When a Sb-on-Ta substitution in B-tantalum pentoxide is calculated with HSE (remark: this charge state isn't settled), the d_min(Sb–O), q = +2 is 1.88 Å and the off-center displacement of Sb (charge state +2) is 0.21 Å.